Computed values

Formula	System	Method	Remark	Result
dried non-crystalline SiO2 with strained, surface-exposed Si and free OH at an areal density of 1.4 nm⁻²	C atom (bonded to 3 H and C; one of 4 alike) of intact adsorbed Zr(NEtMe)4, coverage = 0.69/nm2	PBEsol ΔSCF on r²SCAN+rVV10 geometries	not checked against measurements; one small patch, and a learned potential made the glass; the surface is metastable, as it has a lower form; at best metastable, as a reacted form is lower	C 1s binding energy shift vs. C bonded to 3 H and C in gas-phase TEMAZ 0.03 eV
(0001) surface of β-Si3N4 with NH2 and NH coverages of 6.0 and 6.0 nm⁻²	C atom (in a molecule with no bond to the surface; bonded to N and 3 C; one of 2 alike) of intact adsorbed Mo(NtBu)2(NMe2)2, coverage = 0.67/nm2	HSE06 ΔSCF on r²SCAN+rVV10 geometries	not checked against measurements	core-level C 1s binding-energy shift (relative to C bonded to N and 3 C in gaseous Mo(NtBu)2(NMe2)2) -0.37 eV